formula	system	method	average bond distance between Zr and the carboxyl O of the ligand [Å]	average bond distance between Zr and the amine N of the ligand [Å]	Zr–O(H) bond length (avg.) [Å]	average Zr–O distance to the coordinated water molecules [Å]	total number of HBs donated to the outer solvating waters	no. of H-bonds accepted from outer H₂O
aqueous [Zr(C2H4NO2)(C2H5NO2)(OH)(H2O)3]²⁺	pentagonal bipyramidal, singlet, ligand bound by 1 amine N and 2 carboxyl O, protonated at amine N; ligand, in any protonation state: glycinate	B3LYP-D4/C-PCM with 12 explicit outer waters	2.170	2.356	1.945	2.250	8	5